ZnGa5 (P4/mmm, No. 123) | r²SCAN | spectral width of the hyperbolic regime 0.00 eV | interband ε2 averaged over 800–2500 nm 85
RbVBrCl4 (C2/m, No. 12) | HSE06 | max abs(m) in V atomic spheres 0.92 Bohr magnetons
Rb3WI2F6 (C2/m, No. 12) | r²SCAN+U | local magnetic moment on W 0.45 Bohr magnetons
C14H10ClP (P2_1, No. 4) | r²SCAN+rVV10 | calculated band gap 3.5 eV
MgIrB4 (Pbam, No. 55) | r²SCAN | number of electrons in occupied 5d states per Ir atom 7.7 | normalized first moment of the occupied Ir 5d projected density of states about EF -4.47 eV | number of electrons in occupied 2p states per B atom 2.7 | normalized first moment of the occupied B 2p projected density of states about EF -5.46 eV
Sc6ZnAs2 (P-62m, No. 189) | r²SCAN | reflectivity (450 nm) 34 % | reflectivity (550 nm) 43 % | reflectivity (633 nm) 51 % | reflectivity (650 nm) 52 %
La2MgZn16 (R3m, No. 160) | r²SCAN | formation enthalpy -0.3 eV/atom
Sr2PdPt2 (C2/c) | r²SCAN | interband ε2 averaged over 800–2500 nm 22
CoPa2S6 (P2_1/c, No. 14) | r²SCAN | volume per atom 20 A^3/atom
Lu2W3O12 (C2/c) | r²SCAN | formation enthalpy -2.8 eV/atom
MgTiAu4 (Cmmm, No. 65) | r²SCAN (remark: metallic, and in good metals electrons carry most of the heat) | B/G 3.01 | compressional wave velocity 3.82 km/s | S-wave velocity VS 1.83 km/s | average sound speed v_avg 2.06 km/s | T_Debye 238 K | minimal lattice thermal conductivity (k_min) 0.63 W/mK
UMn2 (Fd-3m, No. 227) | r²SCAN | real part ε1 of the complex permittivity for 633 nm light -7.5 | imaginary part of the dielectric constant at a wavelength of 633 nm 29
La2Co2Sn (Cmmm, No. 65) | r²SCAN | distance between nearest cobalt atoms 2.26 Å | nearest-neighbour bond length d(Co–Sn) 2.98 Å | nearest-neighbour bond length d(La–Co) 3.10 Å
K2NpPuSe4 (P2/m, No. 10) | r²SCAN+rVV10 | calculated band gap 0.3 eV
TlCaIO6 (P-31c) | r²SCAN shifted to the HSE06 gap | direct absorption edge (α = 1 μm⁻¹) 3.85 eV | calculated onset–gap separation (E_onset − E_gap) 0.55 eV | direct absorption edge (α = 10 μm⁻¹) 4.71 eV | direct absorption coefficient at 589 nm 0.00 per μm | ideal solar cell efficiency for a 0.5 μm thick absorber with direct absorption only 0.5 %
CsRbKSb (P-3m1, No. 164) | HSE06 | calculated band gap 0.8 eV
MgPdAu6 (Fmmm, No. 69) | r²SCAN | volume per atom 17 A^3/atom
HfTi2Rh (P4/mmm, No. 123) | r²SCAN | DOS at the Fermi level 1.11 per eV per atom
InMoO4F (C2/m, No. 12) | r²SCAN shifted to the HSE06 gap | refractive index at 589 nm in a direction 3° from the a axis 1.81 | RI at 589 nm (close to the ab-plane normal) 1.82 | refractive index n along [010] at λ = 589 nm 1.85
ScZrS (P4/nmm, No. 129) | r²SCAN | CIE 1976 lightness 70 | CIE a* 2 | CIELAB b* 1 | metric chroma C*ab 2
Li3Mg2NbO6 (Fddd, No. 70) | r²SCAN | electron DOS effective mass 2.1 m0 | effective density of states in the conduction band at 300 K 7.8e+19 cm^-3 | energy of the next conduction band above the lowest one 0.02 eV | mh* 1.9 m0 | hole density-of-states effective mass 7.1 m0 | NV (300 K) 4.8e+20 cm^-3
La2AgAl3 (Fmmm) | r²SCAN | ε2 at 0.5 eV excluding the intraband (Drude) term 49 | ε2 at 0.75 eV excluding the intraband (Drude) term 32 | ε2 at 1 eV excluding the intraband (Drude) term 28 | ε2 at 1.25 eV excluding the intraband (Drude) term 25 | ε2 at 1.5 eV excluding the intraband (Drude) term 17 | ε2 at 2 eV excluding the intraband (Drude) term 16
Sr4Rh2HfO9 (P321, No. 150) | r²SCAN | shear elastic modulus 53.0 GPa | Young's modulus E 137 GPa | Poisson ratio 0.30 | density ρ 6.61 g/cm³ | hydrostatic bulk modulus 111 GPa | universal elastic anisotropy (AU) 0.39
RhCu2Zn5 (I4/mmm, No. 139) | r²SCAN | nearest-neighbour bond length d(Cu–Zn) 2.53 Å | nearest-neighbour bond length d(Rh–Zn) 2.66 Å | distance between nearest zinc atoms 2.66 Å